With AM05, we obtain for ZrSeH2 (R3m, #160) (remark: doubtful: the gap is so narrow that the bands may be crossed or inverted) a computed band gap of 0.08 eV.
With r²SCAN+D3(BJ), we obtain for In2Sc3P2N3 (C2/m) a computed band gap of 0.00 eV.
With MGGAC, we obtain for VNbCN (R-3m) a computed band gap of 0.00 eV.
Calculations on Cs3F2Cl (P-3m1) with HSE06 hybrid DFT yield a computed band gap of 6.29 eV.
With mTASK, we obtain for MnAlF5 (Immm, #71) (+0.8% isotropic strain within the (100) plane) a computed band gap of 6.69 eV.
With PBEsol+SOC, we obtain for V2PtS4Se2 (P3m1, #156) (at the lattice parameters of Sn2PtS4Se2) a computed band gap of 0.00 eV.
Calculations on SnMoS4 (R3m) with HISS yield a computed band gap of 0.54 eV.
Calculations on zinc hexafluorostannate (P312, #149) with HSE06 hybrid DFT yield a computed band gap of 6.24 eV.
Calculations on Zr2InC (R3m, #160) (at the lattice parameters of Nb2InC) with HSE06 hybrid DFT yield a computed band gap of 0.00 eV.
With optB88-vdW, we obtain for TiWAlC (P-3m1, #164) a computed band gap of 0.00 eV.
Calculations on SnSeS4 (P2/m, #10) (under 4 GPa pressure) with PBE0 yield a computed band gap of 2.11 eV.
With DFT (PBEsol), we obtain for Mo2Si3C5 (R3m, #160) (-1.5% axial strain in the [0001] direction) a computed band gap of 0.00 eV.